{"formula": "SnTi4", "sg": "Imma", "case": "(010)-oriented surface", "xc": "r2SCAN", "remark": "perhaps lowered by a distortion", "E_surf [J/m^2]": 1.77}